Calculated properties

When wurtzite-derived zinc silicon nitride(010) (15.8 Å film) is calculated with HSE06@PBE, the theoretical band gap Eg is 3.94 eV.